DFT results

Cu2MoS4 [P-42m] by r2SCAN+rVV10 and r2SCAN -> Fröhlich coupling constant α for electrons 0.175, electron polaron stabilization energy 8.0 meV, m*_pol (electron) 1.2 mₑ, Fröhlich α (holes) 0.167, binding energy E_pol of a hole polaron 7.6 meV, polaron mass for holes 1.1 mₑ